Simulation summary

Calculations on Hg3BiSeS3Br [P63mc] with r²SCAN, of the electrons alone, at long wavelengths yield a refractive index of 2.767 and a refractive index anisotropy (Δn) of 0.338.

With HSE06, on the structure from r²SCAN, of the electrons alone, at long wavelengths, we obtain for Ag5H2F12 [C2/m] a refractive index of 1.743 and a refractive index anisotropy (Δn) of 0.551.

With r²SCAN, of the electrons alone, at long wavelengths, we obtain for SrCsI3 [Cmcm] a refractive index of 1.770 and a refractive index anisotropy (Δn) of 0.016.